Calculations on a parallel bilayer of CdI2-type ZnI2 in AbC AbC stacking (sites lettered from the bottom, anions in capitals) with r2SCAN+rVV10 yield a vertical distance between the nearest atomic planes of adjacent layers of 3.580 angstrom and a wavenumber of the rigid-layer breathing mode of 23.5 cm⁻¹.
With r2SCAN with a full core hole, we obtain for an O atom (of a hydroxyl; neighbours In at 2.10 Å (which has 5 O), Zn at 2.14 Å (4 O), Zn at 2.23 Å (4 O); H at 0.975 Å; 0.97 Å from the defect) at interstitial H (charge +1; as a hydroxyl; nearest metals Zn at 2.3 Å, Zn at 2.6 Å, In at 2.7 Å, Ga at 2.7 Å and Zn at 2.7 Å) in a-InGaZnO$_4$ cooled at a rate of 270 × 10¹² K/s (remark: such values missed their lab check; a learned potential made the glass) an O K-edge XANES onset shift (same atom, with defect minus without) of 1.59 eV and a centre-of-gravity shift of the O K-edge absorption spectrum with respect to the same atom in the defect-free cell of 0.49 eV.